First-principles data

formula	symmetry	system	functional	result
hexagonal LiO	P63/mmc	+1.5% strain along the [1-100] axis, no transverse cell relaxation	hybrid DFT (HSE06)	electron effective mass m* 0.84 m_e
cubic SrNbF6	Fm-3m	[110] axis strained uniaxially by -3.6%	DFT-PBEsol	DOS near EF (about ±0.2 eV) 1.729 states/eV per atom; energy difference ΔE with respect to the unstrained lattice 2.178 meV per atom; axial stress under uniaxial loading (tensile positive) -0.697 GPa
cubic Rb3RhH6	Fm-3m	-	DFT-PBEsol	lowest ω_opt(Γ) (< 0 if imaginary) 77.39 cm⁻¹; average high-frequency dielectric constant 3.559; static refractive index n(0) averaged over directions 1.887; ne − no 0.000
rhombohedral V2Ti3Hf2N7	R3m	-	BEEF-vdW	DOS near EF (about ±0.4 eV) 0.532 states/eV per atom